Within PW91, the (10-10) surface of NiAs-type BiNi (space group P6_3/mmc) (7.1 Å thick layer) is found to have a work function φ of 4.29 eV.

Within PBE, the (010) surface of PtNiGeSi (space group P2_1/m) (5.4 Å thick layer) is found to have a work function φ of 4.69 eV.

The (11-20) surface of NiCo2Ge2 (space group P3m1) (5.7 Å thick layer) was studied in PW91, where its work function φ equals 4.59 eV.

The (001) surface of Co2NiSi6 (space group Immm) (22.5 Å thick layer) was studied in WC, where its work function φ equals 4.88 eV.